Calculated properties

Crystal	Case	Functional	Remark	Result
dissociation of adsorbed PH3 into PH2* and H* on Al-terminated NiAl(100)	-	harmonic transition-state theory on optB88-vdW//rev-vdW-DF2	the same calculation in rev-vdW-DF2 missed its lab check on barriers	log₁₀ of the forward rate constant kf (s⁻¹) at 200 °C 9.3; log₁₀ of the forward rate constant kf (s⁻¹) at 300 °C 9.8; log₁₀ of the forward rate constant kf (s⁻¹) at 400 °C 10.2; log10 of the reverse rate coefficient in s⁻¹ per surface site at 300 °C, for unit coverages of the reacting species -0.8; log10 of the fraction of gas-phase collisions with the surface that lead to reaction at 300 °C 0.0
BH2OC(CF3)(CHC(CF3)(O))* → hfac* + BH2* on Rh(100)	hfac: hexafluoroacetylacetonate	rev-vdW-DF2	this method missed its lab check; a lower, chelated state may have been missed	activation energy (Ea) relative to the adsorbed reactant state 0.60 eV
bare θ-TaN(0001), ending in Ta	Si atom (in C2H6Si; bonded to 2 C, and to 3 Ta of the surface) of reacted SiMe3Cl (split into C2H6Si (on Ta), CH3 (on Ta) and Cl (on Ta)), coverage 1.12 per nm²	r2SCAN+rVV10	the surface is metastable, as it has a lower form; other products may be lower	distance from Si to its nearest bonded C neighbour 1.88 Å; longest Si-C bond distance 1.91 Å; shortest Si–Ta bond length to the surface 2.62 Å; d_max(Si–Ta_surf) 2.66 Å; vertical offset Δz from the highest non-H atom of the pre-adsorption surface 2.1 Å
amorphous Ga-Zn-O with Ga:Zn = 5:1	O atom (bonded to 2 Ga and 1 Zn; 2.80 Å from the defect) at an O vacancy holding one H (charge +1; as H on metal; the missing O was bonded to 3 Ga; nearest metals Ga at 1.7 Å, Ga at 2.3 Å, Ga at 2.5 Å, Ga at 2.9 Å and Ga at 3.3 Å)	LAK on r2SCAN geometries	such values missed their lab check; a learned potential made the glass	¹⁷O C_Q 4.71 MHz